DFT results

Q: What does r2SCAN molecular dynamics give for the recoil ejection of F from the surface of Si(100)-(2×1), with one H on each dimer atom, then modified (H replaced by F: 1.7 per nm²) (kick along the outward normal to the F atom, which has 1 F-Si bond to the surface and is outermost, 1.18 nm² cell at 0 K, one trajectory after a recoil of 6.778 eV)?
A: The fluorine height increase Δh at 6.78 fs is 0.53 Å, the fluorine height increase Δh at 14.87 fs is 1.06 Å, the fluorine height increase Δh at 23.87 fs is 1.54 Å, the fluorine height increase Δh at 35.87 fs is 2.04 Å and the fluorine height increase Δh at 49.37 fs is 2.51 Å.